Computed values

low-cristobalite SiO<sub>2</sub>(101) (single-silanol coverage: 4.9 nm⁻²), band of the rock of CH3 bonded to N (the highest in wavenumber of 3 such; 3 modes per cell) at the reacting site after the step O-H* + Mo(NMe2)4 → O-Mo(NMe2)3* + HNMe2, 1.6 nm² cell by rev-vdW-DF2 (remark: such values missed their lab check in r2SCAN+rVV10; the product may have lower forms) => intensity-weighted band centre (harmonic) 1216 cm-1